DFT results

| Formula | Space group | Case | Theory | Energy relative to the unstrained structure [meV atom⁻¹] | Average in-plane stress (σxx + σyy)/2 (tensile > 0) [GPa] |
|---|---|---|---|---|---|
| monoclinic ordered AlTa0.5Nb0.5O4 | Cm, monoclinic | +1.5% biaxial strain in the (001) plane, other dimensions held | WC | 7.323 | 6.281 |